We ran r2SCAN+rVV10 on EtSH adsorbed on β-Si3N4(0001) with 6.0 Si-H and 6.0 NH per nm² (coverage 0.67 per nm², intact) (remark: not checked against measurements) and found that its binding energy to the surface (negative if bound) is -0.45 eV.

We ran HSE06-D3//r2SCAN+rVV10 on PH3 adsorbed on 4H-SiC(000-1), with one H on each top C atom (coverage 1.02 per nm², intact) (remark: not checked against measurements) and found that its binding energy to the surface (negative if bound) is -0.24 eV.

When SiH2I2 adsorbed on Ru/Si-terminated CsCl-type RuSi(110) precovered with 16.5 Ru per nm² (0.97 nm² cell) is calculated with rev-vdW-DF2 (remark: this method missed its lab check on clean surfaces; the program warned about an electronic state; an adsorbed state may be short-lived; it may split as it lands), the ΔE_ads (negative for stable adsorption) is -1.56 eV.

We ran rev-vdW-DF2//r2SCAN+rVV10 on N2O adsorbed on aminated monoclinic HfO2(001), with 3.8 bridging NH2 and 3.8 bridging OH per nm² (coverage 0.95 per nm², intact) (remark: not checked against measurements; the surface is metastable, as it has a lower form) and found that its binding energy to the surface (negative if bound) is -0.26 eV.

When CH3 adsorbed on silicon-terminated IrSi(011) (lattice axes b < a < c) with a precoverage of 12.7 Si per nm² (1.57 nm² cell) is calculated with r2SCAN+rVV10//rev-vdW-DF2 (remark: the same calculation in rev-vdW-DF2 missed its lab check on clean surfaces), the ΔE_ads (negative for stable adsorption) is -2.78 eV and the ΔE_ads relative to the clean surface (positive = weaker adsorption) is -0.07 eV.

When adsorbed HCl on RhAl(110) (mixed Al/Rh termination, O precoverage 8.9 nm⁻²) (1.01 nm² cell) is calculated with r2SCAN+rVV10//rev-vdW-DF2 (remark: the same calculation in rev-vdW-DF2 missed its lab check on clean surfaces; the surface itself rearranges; an adsorbed state may be short-lived; only a state on top of the layer, and a chemisorbed one may have been missed; may include a further rebuilding of the surface), the ΔE_ads (negative for stable adsorption) is -0.46 eV.

When SiH3(NMe2) adsorbed on bare diamond(100), with symmetric dimers (2×1) (coverage 0.99 per nm², intact) is calculated with HSE06-D3//r2SCAN+rVV10 (remark: the same calculation in r2SCAN+rVV10 missed its lab check; at best metastable, as a reacted form is lower in r2SCAN+rVV10), the binding energy to the surface (negative if bound) is -0.50 eV.

We ran optB88-vdW//rev-vdW-DF2 on AlH(CH3)2 adsorbed on Al/Ru-terminated RuAl(110) (remark: the same calculation in rev-vdW-DF2 missed its lab check; some starts fell apart, so it may be short-lived) and found that its ΔE_ads (negative for stable adsorption) is -2.68 eV and its formation energy E_f with respect to solid aluminum and gaseous CH4 and H2 is -1.07 eV.